BiLa4Mg4O2P3 (Amm2) by PBEsol → bulk modulus 83 GPa
Cl6CrCs2In (Fm-3m) by HSE06 (remark: not the ground state) → ΔHf -1.65 eV atom⁻¹
beta-manganese pyrovanadate (C2/m), -2.4% biaxial strain in the (001) plane by PBEsol+DMFT → largest lasting magnetic moment of any d shell in the paramagnetic regime 4.802 μB, largest instantaneous d-shell magnetic moment 4.823 μB
ordered Al0.5Ga1.5O3 (R3), +3% biaxial strain in the (0001) plane, other dimensions held by r2SCAN → mean NN distance 1.949 Å, distance from aluminum to the closest atom in its first coordination shell 1.921 Å, maximum distance from Al to its first-shell neighbors 2.003 Å
CuGa2PSe2 (I-4m2) by LDA → ΔHf -0.43 eV atom⁻¹
C3Ge6Si5 (Cm), -1% uniaxial strain along [001] by PBEsol → V/N 16.6 A^3/atom
lead(II) fluoride (PbF2) (P4/nmm) by HSE06 → computed minimum direct band gap 5.416 eV; vs measured: PbF2 (cubic, Fm-3m): band gap 5.0 eV
WMoO6 (Cmmm) by r2SCAN → a-axis length 7.393 Å, cell length b 12.81 Å, length of lattice vector c 7.602 Å, density ρ 5.201 g/cm3, mean NN distance 1.900 Å